tetragonal STO(112) surface (space group I4/mcm, No. 140) by DFT-r2SCAN -> E_surf 1.29 J m-2
Hf5N2 (space group C2/c, No. 15) by DFT-r2SCAN -> crystal elongation from the Wulff construction 1.1, flatness of the Wulff construction 1.024, area fraction of the dominant facet family in the Wulff shape 27 %, Wulff-shape surface energy Σγ_hkl A_hkl/ΣA_hkl 2.13 J m-2, 5 nm particle formation energy -0.880 eV atom⁻¹, degree of sphericity of the equilibrium crystal habit 0.94
Al7Ti8NbN16(301) surface (space group P-1, No. 2) by DFT-r2SCAN -> work function 2.63 eV
TiAg15 (space group P4/mmm, No. 123) by DFT-r2SCAN -> volume 17.3 Å³ per atom
8-manganese tetraphosphide (space group C2/c, No. 15), Nb_Mn center by the study of a defect (r2SCAN, against HSE06's band edges) -> mid-gap defect formation energy in the most favourable chemical-potential limit 2.02 eV, defect formation energy E_f (most stable site, EF at mid-gap, growth conditions favoring the defect) 2.02 eV
Sr2Pd12Si7 (space group P-6, No. 174), neutral v_Pd center, Pd-rich limit by DFT-r2SCAN -> formation energy 1.79 eV
LiCa4Ag3(001) surface (space group Pmm2, No. 25) by DFT-r2SCAN (remark: on the first side of (001), next to Ca and Li) -> r²SCAN barrier height ΔE‡ for dissociating adsorbed NH3 1.01 eV, ΔE‡_diss from NH3(g) (r²SCAN) 0.25 eV, r2SCAN energy of NH3 fragments coadsorbed on neighboring sites -2.17 eV, r²SCAN transition state energy for dissociative chemisorption of NH3 0.246 eV
ullmannite-type PdSbTe by DFT-r2SCAN -> E_form -0.37 eV atom⁻¹
YNi5Al7 (space group Imm2, No. 44) by DFT-r2SCAN -> transport spin polarisation Pt (negative for minority spin) 0.00 %, minimum plasma energy ħω_p over all directions 2.09 eV, ħω_p (largest principal component) 3.51 eV, ρλ figure of merit 27.2 10⁻¹⁶ Ω m², ρλ figure of merit along the optimum axis 17.6 10⁻¹⁶ Ω m², resistivity–mean free path product along the least favorable axis 37.9 10⁻¹⁶ Ω m²
Cu3Sn(10-10) surface (space group P6_3/mmc, No. 194) by DFT-r2SCAN (remark: on (10−10), next to Cu) -> ΔE‡_diss from H2(g) (r²SCAN) 0.573 eV, r2SCAN energy of H2 fragments coadsorbed on neighboring sites 0.19 eV, r²SCAN transition state energy for dissociative chemisorption of H2 0.57 eV
K3NpO4(O2) (space group P21/c) by DFT-r2SCAN -> volume 18.2 Å³ per atom
Zn3BeTe4 (space group P-43m, No. 215) by r2SCAN+rVV10 -> ρ_calc 5.56 g/cm3, signed distance to the hull of all other phases (positive above) 11 meV/atom, crystal binding energy relative to isolated atoms 2.86 eV atom⁻¹
Zr3C2 (space group R-3m), (0001) surface by DFT-r2SCAN -> work function 3.58 eV
Ca16Al24Cr3TaO64 (space group I-4, No. 82) by DFT-r2SCAN -> volume 14.9 Å³ per atom
Pd4Te (space group Fdd2, No. 43) by DFT-r2SCAN -> ρ_calc 11.09 g/cm3, signed distance to the hull of all other phases (positive above) 49 meV/atom, crystal binding energy relative to isolated atoms 3.92 eV atom⁻¹, total DOS at the Fermi energy 0.65 per eV per atom; vs measured: Pd4Te (primitive cubic): density = 11.4 g/cm³ (pycnometry)
K4Fe2O5 (space group P2_1/c, No. 14) by r2SCAN+U -> shear elastic modulus 27 GPa, E 69 GPa
Ca2Ag5Zn5 (space group Pmmm), neutral Zn vacancy, Zn-rich by r2SCAN+rVV10 -> formation energy 1.00 eV
MgZrO3 (magnesium zirconate) (space group R3c, No. 161) by DFT-HSE06 -> calculated minimum direct band gap 6.46 eV
Sc2WRu3(131) surface (space group Cmmm, No. 65) by DFT-r2SCAN -> E_surf 2.35 J m-2
rock salt manganese(II) sulfide(100) surface by r2SCAN+rVV10 -> ionization potential (IP) 4.94 eV
Cu2HfGa(11-23) surface (space group P6_3/mmc, No. 194) by DFT-r2SCAN -> E_surf 2.01 J m-2
Ag5InSn (space group P2_1/m, No. 11) by DFT-r2SCAN -> ρ_calc 9.71 g/cm3, signed distance to the hull of all other phases (positive above) 22 meV/atom, crystal binding energy relative to isolated atoms 2.86 eV atom⁻¹, total DOS at the Fermi energy 0.27 per eV per atom
CuAlSeS (space group I2_12_12_1, No. 24) by r2SCANh -> volume 19.9 Å³ per atom
Cu2CdSiTeS3 (space group Cm, No. 8) by r2SCAN+rVV10 -> volume 20.8 Å³ per atom
La4CoGa (space group C2/c) by r2SCAN+rVV10 (remark: the magnetic order is undecided) -> net magnetization 0.08 μB/atom
Cu16Cd7PdO32 (space group I-4) by r2SCAN+U -> E_form -0.80 eV atom⁻¹
K(HF)(H2PO4) (space group P2_1/c, No. 14), (111) slab by DFT-r2SCAN -> E_surf 0.22 J m-2
AgHg2InS4(11-1) surface (space group Cm, No. 8) by DFT-r2SCAN -> E_surf 0.28 J m-2
Ho2C2Se (space group C2/c) by DFT-r2SCAN -> ρ_calc 8.06 g/cm3, signed distance to the hull of all other phases (positive above) 37 meV/atom, total DOS at the Fermi energy 0.25 per eV per atom
CoAl3 (space group C2/m, No. 12), neutral v_Al center by DFT-r2SCAN -> ΔM_tot per vacancy 0.00 Bohr magnetons
Be2GeSiP4 (space group I-4, No. 82) by DFT-r2SCAN -> bulk modulus 95 GPa
Zr2CoNi (space group Fm-3m) by DFT-r2SCAN -> calculated bandgap 0.00 eV